Gold-site chromium in Au<sub>3</sub>Cu [Pm-3m] (x_Cr = 8.33%) was studied in mBEEF, where its density of states within about 0.4 eV of the Fermi energy equals 0.279 states/eV per atom, its degree of spin polarisation around E<sub>F</sub> equals 4.16 %, its M<sub>tot</sub> per cell equals 4.343 μ_B and its maximum site-projected spin moment equals 3.837 μ_B. Within HSE, AuPd$_2$Te$_6$ [P$\bar{3}$1m] is found to have a density of states within about 0.4 eV of the Fermi energy of 0.454 states/eV per atom. TiTa<sub>3</sub>Co<sub>8</sub> [P-4m2] was studied in optB88-vdW, where its density of states within about 0.4 eV of the Fermi energy equals 1.504 states/eV per atom, its degree of spin polarisation around E<sub>F</sub> equals -11.51 % and its maximum site-projected spin moment equals 0.392 μ_B. Within r²SCAN, nickel-site aluminum in MgY<sub>2</sub>Ni [P4/mmm] (x_Al = 25%) is found to have a density of states within about 0.4 eV of the Fermi energy of 0.718 states/eV per atom. CaMg<sub>3</sub>Bi<sub>3</sub> [R-3] was studied in v2-sregTM, where its density of states within about 0.4 eV of the Fermi energy equals 0.508 states/eV per atom. Within r²SCAN, nickel-site gold in CoNiCuAl<sub>3</sub> [P4mm] (substitution level 1/4) is found to have a density of states within about 0.4 eV of the Fermi energy of 0.261 states/eV per atom, a degree of spin polarisation around E<sub>F</sub> of 11.20 %, a M<sub>tot</sub> per cell of 2.353 μ_B and a maximum site-projected spin moment of 0.843 μ_B. Hf<sub>3</sub>Zr<sub>3</sub>Zn<sub>2</sub>O<sub>2</sub> [Cm] was studied in HSE, where its density of states within about 0.4 eV of the Fermi energy equals 0.436 states/eV per atom and its mixing energy relative to Zr<sub>3</sub>ZnO and Hf<sub>3</sub>ZnO in the Cmcm structure equals -1.449 meV atom⁻¹. Within r²SCAN, a neutral fluorine vacancy (site 1 of 3) in AgRhF<sub>5</sub> [C2/c] (periodic cell with 28 atoms) is found to have a density of states within about 0.4 eV of the Fermi energy of 0.442 states/eV per atom, a degree of spin polarisation around E<sub>F</sub> of -63.73 %, a M<sub>tot</sub> per cell of 5 μ_B and a maximum site-projected spin moment of 0.765 μ_B. P substituting for N (site 1 of 5) in TaW3MoN5 [P3m1] (1 in 20) was studied in r²SCAN, where its density of states within about 0.4 eV of the Fermi energy equals 0.421 states/eV per atom. A neutral indium vacancy (10-fold site) in Pd<sub>11</sub>Au<sub>4</sub>In<sub>9</sub> [Cmmm] (periodic cell with 48 atoms) was studied in HSEsol, where its density of states within about 0.4 eV of the Fermi energy equals 0.294 states/eV per atom. Within MS0, Ag substituting for Mn in MnGaGe [P4/nmm] (1 in 8) is found to have a density of states within about 0.4 eV of the Fermi energy of 0.430 states/eV per atom, a degree of spin polarisation around E<sub>F</sub> of -22.47 % and a maximum site-projected spin moment of 3.379 μ_B. Within r²SCAN, titanium-site vanadium (site 1 of 3) in ZrTi<sub>5</sub>C<sub>6</sub> [P-3m1] (x_V = 20%) is found to have a density of states within about 0.4 eV of the Fermi energy of 0.224 states/eV per atom. AgPtCuAl<sub>5</sub> [Cmcm] was studied in GGA-PBEsol, where its density of states within about 0.4 eV of the Fermi energy equals 0.367 states/eV per atom and its mixing energy relative to Ag<sub>2</sub>CuAl<sub>5</sub> and Pt<sub>2</sub>CuAl<sub>5</sub> in the Cmmm structure equals 5.794 meV atom⁻¹. Oxygen-site selenium in Cu<sub>6</sub>ZnO<sub>8</sub> [I4/mmm] (substitution level 1/16) was studied in WC, where its density of states within about 0.4 eV of the Fermi energy equals 0.439 states/eV per atom. Within rev-vdW-DF2, Ga substituting for In in Pt4Pd5In4 [P-1] (1 in 8) is found to have a density of states within about 0.4 eV of the Fermi energy of 0.439 states/eV per atom. PtAu<sub>2</sub>Zn [P4mm] was studied in r2SCAN+SOC, where its density of states within about 0.4 eV of the Fermi energy equals 0.301 states/eV per atom.